First-principles data

Task: estimate the r2SCAN+rVV10 result for a (111) slab in vacuum with 5 cation layers cleaved from bulk cubic HfO2 (space group P-43m) (at -3% biaxial strain, bare, held to its symmetry) (remark: not checked against measurements).
Answer: in-plane stress along the cell's 6.95 Å edge (of the equally strained bulk crystal, positive if tensile) -7.73 GPa, in-plane stress perpendicular to the cell's 6.95 Å edge (of the equally strained bulk crystal, positive if tensile) -7.75 GPa and in-plane shear stress magnitude along the cell's 6.95 Å edge (of the equally strained bulk crystal) 0.02 GPa